Computed values

When a surface Ru atom (bonded to 9 Ru, and to 2 C of the adsorbate; 0.2 Å above the adsorbate-free surface's top heavy atom; one of 2 alike) beside intact adsorbed dicobalt hexacarbonyl tert-butylacetylene on adsorbate-free Ru(0001) (coverage 0.63 × 10¹⁴ cm⁻²) is calculated with r2SCAN+rVV10 (remark: partly dissociated, with a bond stretched by over 18%), the min. Ru-Ru bond distance is 2.68 Å, the largest bond length d(Ru–Ru) is 2.77 Å, the minimum substrate–adsorbate bond length d(Ru–C) is 2.12 Å and the length of the longest ruthenium–carbon bond to the adsorbed species is 2.28 Å.